First-principles data

[rev-vdW-DF2] the reaction Ru(acac)2* → Ru(CH3C(O)CHC(CH2)O)(acac)* + H* on Ru(10-15), acac: acetylacetonate: length of the breaking C-H bond in the transition state = 1.44 angstrom, modulus of the imaginary harmonic frequency of the transition structure on a rigid slab = 877 cm^-1, transition-state net Bader charge of the adsorbate = -1.13 e, ΔE_ZPE‡ for the forward reaction = -0.14 eV